Relaxed structures from a DFT study of Na on Al's site in AlN (P63mc)

They can include metastable forms, forms that only their symmetry keeps from distorting, and reference structures, such as a clean host or a free molecule. Many lattices were held, and may come from another functional. Learned potentials proposed many of the starting structures, and made any amorphous part.

A supercell with the defect (79 Al, 80 N and 1 Na atoms, net moment 2 μB), relaxed in HSE06:
160
Lattice="-12.4285 0 0 6.2142 -5.3817 9.9579 -1.5536 13.4542 0" pbc="T T T"
Al -12.5 1.844 0.035
Al -9.256 1.861 0.038
Al -10.879 4.492 0.002
Al -7.751 4.501 0
Al -1.57 4.496 -0.001
Al -12.437 7.173 0.001
Al -9.315 7.157 0.003
Al -3.121 7.161 0.003
Al -10.867 9.78 0.028
Al -7.763 9.861 0.003
Al -9.245 12.586 0.04
Al -6.211 12.562 0.009
N -7.762 -0.895 1.914
N -4.665 -0.895 1.905
N -1.556 -0.897 1.905
N -9.316 1.802 1.912
N -6.218 1.79 1.896
N -3.107 1.79 1.899
N 0 1.797 1.912
N -10.876 4.484 1.899
N -7.767 4.486 1.899
N -4.661 4.481 1.901
N -1.553 4.483 1.898
N -9.32 7.172 1.901
N -6.213 7.175 1.902
N -3.111 7.167 1.907
N 0 7.177 1.9
N -10.874 9.865 1.907
N -7.768 9.867 1.904
N -4.663 9.867 1.904
N -1.554 9.863 1.903
N -10.856 -0.884 2.136
Al -10.872 0.896 2.536
Al -7.769 0.899 2.51
Al -4.661 0.898 2.491
Al -1.553 0.888 2.496
Al -9.322 3.597 2.5
Al -6.215 3.584 2.484
Al -3.104 3.584 2.485
Al 0 3.593 2.5
Al -10.878 6.28 2.489
Al -7.765 6.28 2.491
Al -4.663 6.275 2.491
Al -1.552 6.278 2.485
Al -9.322 8.967 2.492
Al -6.212 8.969 2.489
Al -3.103 8.971 2.479
Al -0.008 8.975 2.495
Al -10.877 11.664 2.534
Al -7.763 11.66 2.5
Al -4.657 11.665 2.487
Al -1.54 11.668 2.499
N -9.292 -1.811 4.433
N -6.211 -1.787 4.393
N -3.111 -1.786 4.387
N -0.021 -1.806 4.416
N -7.77 0.899 4.402
N -4.661 0.9 4.391
N -1.551 0.9 4.396
N 1.554 0.933 4.434
N -9.322 3.594 4.39
N -6.216 3.58 4.378
N -3.102 3.584 4.383
N -0.001 3.595 4.397
N -7.765 6.279 4.391
N -4.665 6.275 4.4
N -1.549 6.276 4.383
N 1.552 6.277 4.384
N -9.323 8.966 4.382
N -6.216 8.969 4.399
N -3.105 8.968 4.378
N 0.001 8.969 4.395
Al 1.554 -0.895 4.934
Al -7.763 -0.895 4.997
Al -4.659 -0.895 4.979
Al -1.554 -0.896 4.982
Al -9.32 1.805 5
Al -6.214 1.793 4.984
Al -3.105 1.791 4.978
Al -0.003 1.804 4.996
Al -7.766 4.48 4.973
Al -4.661 4.467 4.956
Al -1.554 4.486 4.979
Al 1.555 4.488 4.986
Al -9.326 7.175 4.971
Al -6.22 7.172 4.981
Al -3.098 7.18 4.953
Al 0.003 7.175 4.977
Al -7.781 9.872 4.961
Al -4.65 9.875 4.954
Al -1.555 9.865 4.982
Al 1.556 9.858 4.994
N -4.66 4.461 6.849
N -3.092 7.183 6.849
N -6.232 -3.578 6.854
N -3.092 -3.576 6.851
N 0 -3.593 6.886
N 3.105 -3.594 6.891
N -7.767 -0.892 6.892
N -4.661 -0.899 6.882
N -1.554 -0.892 6.883
N 1.553 -0.897 6.864
N -6.213 1.79 6.882
N -3.107 1.788 6.878
N -0.004 1.801 6.892
N 3.11 1.796 6.892
N -7.765 4.466 6.855
N -1.556 4.485 6.881
N 1.556 4.486 6.885
N -9.334 7.184 6.854
N -6.214 7.176 6.914
N 0 7.173 6.875
Al -4.635 6.258 7.368
Al -6.217 9.001 7.369
Al -6.219 -1.789 7.465
Al -3.102 -1.786 7.46
Al 0.005 -1.791 7.453
Al 3.101 -1.792 7.458
Al -7.77 0.901 7.475
Al -4.661 0.897 7.469
Al -1.552 0.899 7.469
Al 1.553 0.892 7.46
Al -6.22 3.586 7.463
Al -3.105 3.58 7.462
Al 0.003 3.592 7.475
Al 3.11 3.589 7.482
Al -7.808 6.254 7.479
Al -1.548 6.279 7.459
Al 1.556 6.282 7.474
Al -3.107 8.97 7.454
Al -0.001 8.965 7.467
Al 3.104 8.963 7.466
N -4.658 -4.14 9.254
N -4.369 6.112 9.252
N 4.463 6.163 9.291
N -1.56 -4.484 9.368
N 1.547 -4.486 9.37
N 4.656 -4.488 9.371
N -6.226 -1.769 9.366
N -3.095 -1.762 9.364
N -0.001 -1.796 9.364
N 3.103 -1.797 9.367
N -4.663 0.899 9.37
N -1.547 0.9 9.37
N 1.546 0.883 9.367
N 4.655 0.899 9.374
N 3.084 3.549 9.378
N -6.219 3.585 9.366
N -3.092 3.562 9.366
N -0.002 3.587 9.374
N -1.539 6.274 9.364
N 1.515 6.279 9.371
Na -6.177 7.201 9.892
Al 0.008 -3.581 9.955
Al 3.1 -3.591 9.955
Al 1.552 -0.902 9.955
Al 0.006 1.795 9.956
Al 1.555 4.486 9.956
Al 4.63 4.481 9.954
Al 3.095 7.15 9.957
